{"formula": "orthorhombic FeSO4", "sg": "#31", "case": "(100) slab, slab thickness = 11.9 Å", "xc": "GGA-PBEsol", "remark": "not the ground state; doubtful: the result may have an error that comes from the set-up or the analysis", "largest single-site spin moment (m_max) [Bohr magnetons]": 3.434}
{"formula": "orthorhombic Ti3NbIr4Co4", "sg": "#44", "xc": "HSE06", "remark": "doubtful: it includes the strain energy of another functional's geometry", "formation energy [eV atom⁻¹]": -0.44}
{"formula": "cubic V6MoAl", "sg": "#200", "case": "neutral Vac_{Mo}, 32-atom supercell, referenced to the pure elements", "xc": "PET-OMat-S (machine-learned potential)", "formation energy E_f [eV]": 2.38}
{"formula": "cubic RuRhAl2", "sg": "#225", "case": "(110) slab, slab thickness = 8.4 Å", "xc": "HSEsol", "work function [eV]": 4.79}
{"formula": "SrMg2Rh2", "sg": "P4/mbm", "case": "neutral Sr-on-Mg antisite, 30-atom cell", "xc": "GGA-PBEsol", "DOS within ~0.4 eV of EF [states/eV per atom]": 0.441}
{"formula": "MnFeB3", "sg": "Cmcm", "case": "(001) surface, 10.3 Å film", "xc": "HSE06", "work function [eV]": 5.00}
{"formula": "rhombohedral AuBi2Sb", "sg": "#166", "case": "neutral V_{Bi}, 28-atom supercell, referenced to the pure elements", "xc": "MACE-MPA-0 (machine-learned potential)", "formation energy E_f [eV]": 1.13}
{"formula": "La2Cl5At", "sg": "Pm", "case": "neutral La vacancy (next to 1 At and 8 Cl), 32-atom cell", "xc": "HSE06", "theoretical maximum bandgap in the neighbourhood of the Fermi energy [eV]": 2.853, "theoretical ε(lowest unoccupied) − ε(highest occupied) [eV]": 0.000, "largest single-site spin moment (m_max) [Bohr magnetons]": 0.903}
{"formula": "hexagonal Sc2TeSe", "sg": "#187", "case": "(11-20) slab, slab thickness = 9.7 Å", "xc": "WC", "DOS within ~0.2 eV of EF [states/eV per atom]": 0.785}
{"formula": "tetragonal Ba2SnBi2", "sg": "#127", "xc": "PET-OMAD-S (machine-learned potential)", "frequency of the lowest Γ-point optical mode (negative values denote imaginary frequencies) [1/cm]": 27.40}
{"formula": "monoclinic GaI2", "sg": "#5", "xc": "DD-RSH-CAM", "theoretical maximum bandgap in the neighbourhood of the Fermi energy [eV]": 4.380, "theoretical ε(lowest unoccupied) − ε(highest occupied) [eV]": 4.380}
{"formula": "trigonal Co10NiCu", "sg": "#156", "xc": "SevenNet-0 (machine-learned potential)", "formation energy [eV atom⁻¹]": 0.02}
{"formula": "TaCrP", "sg": "P-62m", "xc": "GGA-PBEsol", "DOS within ~0.4 eV of EF [states/eV per atom]": 0.718, "spin polarisation in the vicinity of the Fermi level [%]": 9.47, "G_VRH [GPa]": 124.0, "E_VRH [GPa]": 321.7, "C11 [GPa]": 421.9, "C12 [GPa]": 165.1}
{"formula": "rock-salt PbTe", "sg": "#225", "case": "Mg_{Pb}, sublattice concentration 1/16", "xc": "r²SCAN+rVV10", "energy of substitution [eV]": -0.70}
{"formula": "tetragonal YRhBi2", "sg": "#129", "xc": "BEEF-vdW", "DOS within ~0.4 eV of EF [states/eV per atom]": 0.677}
{"formula": "hexagonal Mn4GaC2As", "sg": "#187", "case": "(11-20) slab, slab thickness = 7.3 Å", "xc": "PET-OMat-S (machine-learned potential)", "E_surf [J/m^2]": 1.63}
{"formula": "tetragonal In2S3", "sg": "#141", "case": "As_{S} (site 1 of 3), sublattice concentration 1/24", "xc": "LDA", "remark": "doubtful", "net μ_spin per cell [Bohr magnetons]": 0.330, "largest single-site spin moment (m_max) [Bohr magnetons]": 0.164}
{"formula": "tetragonal Pd5AgP", "sg": "#123", "case": "Hg_{Ag}, sublattice concentration 1/4", "xc": "r²SCAN", "DOS within ~0.4 eV of EF [states/eV per atom]": 0.461}
{"formula": "Ir4CoAl5", "sg": "P4/mmm", "xc": "r²SCAN", "DOS within ~0.4 eV of EF [states/eV per atom]": 0.194, "spin polarisation in the vicinity of the Fermi level [%]": 29.05, "largest single-site spin moment (m_max) [Bohr magnetons]": 0.803}
{"formula": "tetragonal TiNb", "sg": "#139", "case": "(110) slab, slab thickness = 11.4 Å", "xc": "vdW-DF2", "remark": "doubtful: it includes the strain energy of another functional's geometry", "E_surf [J/m^2]": 1.64}
{"formula": "CdI2", "case": "free-standing 2D crystal", "xc": "GGA-PBEsol", "electron affinity [eV]": 3.84}
{"formula": "orthorhombic CoTeI", "sg": "#59", "case": "free-standing 2D crystal, 2L", "xc": "LDA", "cleaving energy [J/m^2]": 0.22}
{"formula": "PtAgBi2", "sg": "P-3m1", "case": "(10-10) surface, 11.5 Å film", "xc": "BLYP", "remark": "doubtful: it includes the strain energy of another functional's geometry", "E_surf [J/m^2]": 0.27}
{"formula": "tetragonal FeAlSi", "sg": "#107", "xc": "HSE06", "DOS within ~0.4 eV of EF [states/eV per atom]": 0.115, "spin polarisation in the vicinity of the Fermi level [%]": 99.65, "largest single-site spin moment (m_max) [Bohr magnetons]": 1.475}
{"formula": "rhombohedral Sc4Pd2CuGa", "sg": "#166", "case": "Al_{Ga}, sublattice concentration 1/4", "xc": "GGA-PBEsol", "energy of substitution [eV]": 0.43}
{"formula": "monoclinic Hg3ZrSe2Cl6", "sg": "#14", "case": "Ga_{Hg} (site 1 of 2), sublattice concentration 1/6", "xc": "rMS-RPBEl", "net μ_spin per cell [Bohr magnetons]": 1.002, "largest single-site spin moment (m_max) [Bohr magnetons]": 0.262}
{"formula": "ScOI", "sg": "C2/m", "case": "sheet, 2 layers", "xc": "PET-OMat-S+D3(BJ) (machine-learned potential)", "cleaving energy [J/m^2]": 0.27}
{"formula": "rhombohedral MgPb2Sn2S5", "sg": "#160", "case": "(11-20) slab, slab thickness = 4.0 Å", "xc": "LDA", "valence band maximum below the vacuum level [eV]": 5.00}
{"formula": "tetragonal Zr2AgIn", "sg": "#139", "case": "neutral Zr_{In}, 32-atom supercell, referenced to the pure elements", "xc": "r²SCAN+SOC", "formation energy E_f [eV]": 1.50}
{"formula": "HfW2TiSi4", "sg": "Pm", "case": "Al substituting for Si (site 1 of 4), 1 in 16", "xc": "HSE06", "DOS within ~0.4 eV of EF [states/eV per atom]": 0.329}
{"formula": "L12 NbIr3", "case": "(311) slab, slab thickness = 3.5 Å", "xc": "r²SCAN", "E_surf [J/m^2]": 3.29}
{"formula": "Co3Sn4", "sg": "R-3m", "xc": "optPBE-vdW", "DOS within ~0.2 eV of EF [states/eV per atom]": 0.838}